Computed values

ordered Al₀.₅Ga₀.₅P in P3m1, periodic 4/4 multilayer; GFN1-xTB (tight binding); cell volume per atom: 21.9 A^3/atom